Calculated properties

When N1 Nb1 O1(100) (space group I41md, No. 109) (film 3.9 angstroms in thickness) is calculated with HSE06@PBE, the ionization potential is 7.52 eV.

When Sn1 Te4 W1 (space group Imma, No. 74) is calculated with r²SCAN, the ΔHf is -0.02 eV/atom.

When Mo3 N2 Ti1 (space group Imm2, No. 44) is calculated with MACE-MPA-0 (machine-learned potential) (remark: without LO-TO splitting), the maximum zone-center phonon frequency (no LO-TO splitting) is 512 1/cm.

We ran HSE06@PBE on a sheet of SnGeSe2 (space group Pmc21) (1 layer) and found that its computed energy band gap is 1.48 eV.

When substitutional Al on the Si site (AlSi) (site 3 of 3) in Ge7 Si5 Sn2 (space group Cm, No. 8) (1/10 substitution) is calculated with PBEsol (remark: doubtful: it relaxed to a cell whose proportions differ from the given one's by over 8%), the ΔE_sub is 0.15 eV.

We ran r²SCAN on Al1 As1 In2 Sb2(11-20) (space group P3m1, No. 156) (film 6.7 angstroms in thickness) and found that its ionization potential is 5.09 eV.

We ran PBE on In1 N2 Y1(110) (space group P4/mmm, No. 123) (film 7.2 angstroms in thickness) (remark: doubtful) and found that its electronic density of states near the Fermi level (within about 0.2 eV) is 0.089 states/eV per atom.

When a neutral Ge monovacancy (VGe) (next to 2 Ge and 2 Sn) in ordered Sn0.125Si0.375Ge0.5 (space group Pm, No. 6) (supercell size: 32 atoms) is calculated with PBE, the average nearest-neighbor outward relaxation at the defect site is -0.387 angstrom and the maximum change in position of a host atom is 0.555 angstrom.

When ordered CeSn0.5Si0.5O4 (space group I-4m2, No. 119) is calculated with PBE, the incompressibility is 139 GPa.

We ran PBEsol on Al1 As3 Ga3 In2 Sb3 (space group Cm, No. 8) and found that its V/N is 27.3 Å3/atom.

We ran PBEsol on a neutral S monovacancy (VS) (next to 1 Ta and 2 W) in a sheet of Mo1 S6 Ta1 W1 (supercell size: 27 atoms) and found that its separation of the outermost nuclei along the surface normal is 3.123 angstrom, its average nearest-neighbor outward relaxation at the defect site is 0.000 angstrom and its maximum change in position of a host atom is 0.070 angstrom.

When a neutral O monovacancy (VO) (next to 1 Al and 2 Ga) in ordered In0.5Ga0.5AlO3 (space group Cm, No. 8) (supercell size: 30 atoms) is calculated with PBEsol, the average nearest-neighbor outward relaxation at the defect site is -0.085 angstrom and the maximum change in position of a host atom is 0.247 angstrom.

When Se substituting for Cl in matlockite-type SrFCl (space group P4/nmm) (1 in 8) is calculated with PBEsol, the total magnetic moment per cell is 1 Bohr magnetons and the largest atomic spin magnetic moment is 0.342 Bohr magnetons.

When Ge substituting for Sb in zinc-blende InSb (space group F-43m) (1 in 16) is calculated with LDA (remark: doubtful: it includes the strain energy of another functional's geometry), the ΔE_sub is 0.55 eV.

We ran LDA on substitutional Br on the Se site (BrSe) (next to 3 Ga) in ordered In0.5Ga0.5Se (space group P63mc, No. 186) (-1.5% equibiaxial strain parallel to (0001), Br doping level 6.25%) (remark: doubtful) and found that its total magnetic moment per cell is 0.000 Bohr magnetons and its largest atomic spin magnetic moment is 0.000 Bohr magnetons.

We ran PET-OMat-S+D3(BJ) (machine-learned potential) on substitutional Sb on the S site (SbS) (site 4 of 7) in ordered W0.5Mo0.5S1.75Se0.25 (space group Cm, No. 8) (1/14 substitution) and found that its ΔE_sub is 2.21 eV.

When Nb2 Sn1 V1 (space group Ama2, No. 40) is calculated with PBE, the V/N is 17.7 Å3/atom.

When substitutional Cl on the O site (ClO) (site 1 of 2) in potassium peroxide (space group P-62m, No. 189) (1/18 substitution) is calculated with TPSS (remark: doubtful: it includes the strain energy of another functional's geometry), the ΔE_sub is -0.59 eV.

When Al1 As1 O3 (space group R3m, No. 160) is calculated with PBE, the V/N is 11.6 Å3/atom.

We ran SevenNet-0 (machine-learned potential) on H1 Mo1 V1 (space group Cm, No. 8) and found that its lowest optical phonon frequency at Γ (imaginary shown as negative) is 115.8 1/cm.

When rutile hafnium oxide(001) (film 4.8 angstroms in thickness) is calculated with PBEsol, the ionization potential is 4.76 eV.

When a neutral Te monovacancy (VTe) (site 1 of 6) in Cd5 Hg1 Te6 (space group P3m1, No. 156) (36-atom supercell, referenced to the pure elements) is calculated with optB88-vdW (remark: doubtful: it includes the strain energy of another functional's geometry), the ΔEf is 0.51 eV.

We ran AM05 on the (100) surface of LiBeAs (space group P4/nmm) (5.6 Å film) and found that its electron affinity (EA) is 3.75 eV.

When Cl6 Cs2 Ge1 Pb1 (space group Fm-3m, No. 225) is calculated with PBEsol (remark: doubtful), the ε(0) is 46.1.